Simulation summary

Q: What does r2SCAN+rVV10, from the optical spectrum give for CsCl-type CaHg [Pm-3m]?
A: The free-carrier plasma frequency ωp is 6.76 eV.

Q: What does HSE06 with spin-orbit coupling where it matters, averaged at 300 K give for tetragonal Ba2YCu3O6 (carriers: holes) (remark: without spin-orbit coupling)?
A: The HSE06 mean hole effective mass mh* is 2.37 mₑ.